DFT results

melt-quenched amorphous Al2HfO5, substitutional Cl impurity at the O site (Cl_O), average over sites
functional: DFT-HSE06
remark: this method failed its lab check; a learned potential made the glass; only 2 of 6 sites gave a value
U_eff (q = 0): -0.21 eV

melt-quenched amorphous Al2O3, interstitial Zn atom (Zn_i), average over sites
functional: DFT-HSE06
remark: this method failed its lab check; a learned potential made the glass
U_eff (q = +1): -0.45 eV

melt-quenched amorphous LaAlO3, substitutional Nb impurity at the Al site (Nb_Al), average over sites
functional: DFT-HSE06
remark: this method failed its lab check; a learned potential made the glass
U_eff (q = +1): 0.64 eV
U_eff (q = 0): 0.61 eV

amorphous Si2N2O, Se on N's site, mean over sites
functional: DFT-HSE06
remark: this method failed its lab check in oxides; a learned potential made the glass
U_eff (q = 0): -0.93 eV